Task: estimate the hybrid DFT (HSE06) result for Na(Ca) in CaMnF6 in Fm-3m (substitution level 1/4).
Answer: calculated width of the largest electronic gap close to E_F 4.504 eV, calculated energy separation between the highest filled and lowest empty states 0.000 eV, total spin moment per cell 11 Bohr magnetons and highest spin moment of any atom 2.860 Bohr magnetons

Q: What does DFT (r2SCAN) give for the (110) surface of Co4Zn in I4/m (3.9 Å film)?
A: The density of states within about 0.2 eV of the Fermi energy is 0.743 states/eV per atom, the spin polarization around the Fermi energy is -66.90 % and the highest spin moment of any atom is 2.052 Bohr magnetons.

Task: estimate the WC result for Se(Te) (site 2 of 6) in a sheet of Bi5SbS3Te6 (substitution level 1/12) (remark: doubtful: it includes the strain energy of another functional's geometry).
Answer: substitution energy E_sub -0.4 eV

Task: estimate the rVV10 result for a neutral Se vacancy (site 5 of 5) in Zr2Sn2S3Se5 in P3m1 (36-atom cell, from the pure elements) (remark: doubtful).
Answer: formation energy E_f 3.0 eV

Task: estimate the DFT (r2SCAN) result for AuSnSb in F-43m.
Answer: mean atomic volume 26 Å³/atom

Task: estimate the r²SCAN+SOC result for ZrNbGa in I4/mmm (remark: doubtful: it includes the strain energy of another functional's geometry).
Answer: enthalpy of formation -0.5 eV atom⁻¹

Q: What does MACE-MPA-0 (machine-learned potential) give for Sc2IrO6 in P4_2/mnm?
A: The enthalpy of formation is -2.4 eV atom⁻¹.

Q: What does DFT (r2SCAN) give for Va(N)^{0} (next to 4 Al and 2 Sc) in Sc3InAl2N6 in P2/m (24-atom supercell)?
A: The mean radial displacement of the defect's first coordination shell (positive outward) is 0.038 angstrom and the largest displacement of a host atom is 0.103 angstrom.

Q: What does MS1 give for the (100) facet of In2Ga2AlN5 in C2 (7.4-Å-thick slab)?
A: The ionization potential is 4.2 eV.

Q: What does SG4 give for a neutral Sb vacancy (site 4 of 4) in Ga2Al5Sb7 in I-4m2 (28-atom cell)?
A: The calculated energy separation between the highest filled and lowest empty states is 0.000 eV.

Task: estimate the SevenNet-l3i5 (machine-learned potential) result for Zn(Ga) in Sc3GaCN in P-3m1 (substitution level 1/6).
Answer: substitution energy E_sub 0.3 eV

Task: estimate the DFT-PBEsol result for Lu(Sc) in LiScAuAl in F-43m (substitution level 1/8).
Answer: calculated width of the largest electronic gap close to E_F 0.430 eV and calculated energy separation between the highest filled and lowest empty states 0.430 eV